Simulation summary

1. Na2PtI6 (space group R3, no. 146): HSE06 calculated band gap 1.7 eV